SnPtS3Te (P3m1)
functional: DFT (LDA)
remark: doubtful: it includes the strain energy of another functional's geometry
E_f: -0.33 eV/atom

lithium yttrium chloride (LiYCl4) (No. 12), +2% strain along [010], no Poisson relaxation
functional: PET-OMat-S+D3(BJ) (machine-learned potential)
energy difference ΔE with respect to the unstrained lattice: 1.748 meV/atom
uniaxial stress σ (positive in tension): 1.115 GPa

Ca-Cu-Ga compound CaCuGa6 (No. 123)
functional: hybrid DFT (HSE06)
calculated band gap: 0.00 eV

indium tin antimonide (InSnSb) (No. 186), +2.4% strain along [0001], no Poisson relaxation
functional: hybrid DFT (HSE06)
calculated band gap: 0.00 eV

AlGa2BP4 (No. 38)
functional: HLE16
calculated smallest valence-to-conduction band gap at the same k-point: 1.521 eV

ordered In0.5Ga0.5As0.75Sb0.25 (No. 156), pressurized to 2 GPa
functional: SevenNet-0 (machine-learned potential)
mean atomic volume: 27.2 Å³/atom

L12 SnPd3, biaxial ε_∥ = +1.5%, (111) plane
functional: SG4
lowest zone-center optical phonon frequency (negative if imaginary): 108.4 cm-1

barium metaniobate (BaNb2O6) (No. 12)
functional: SOGGA
remark: without LO-TO splitting
highest-frequency Γ mode without LO–TO splitting: 840 cm-1

hexagonal ferrous telluride
functional: DFT (r2SCAN)
total magnetic moment per atom: 1.39 μB per atom

niobium rhodium germanide (NbRhGe) (No. 216), ε_[110] = +1.5%, uniaxial
functional: revM11
calculated band gap: 5.76 eV

HfSn2GeO8 (Imm2)
functional: PET-OMat-S+D3(BJ) (machine-learned potential)
lowest zone-center optical phonon frequency (negative if imaginary): 64.91 cm-1
mean κ_lat (T = 300 K): 14.98 W/mK
mean phonon thermal conductivity κ_ph at 300 K, excluding phonon-isotope scattering: 15.29 W/mK

In4NSb3 (No. 156)
functional: DFT (LDA)
density of states within about 0.2 eV of the Fermi energy: 0.217 states/eV per atom